Calculated properties

We ran r2SCAN+U on CuCrF6 (space group P2/c, #13) and found that its volume is 11 Å³/atom.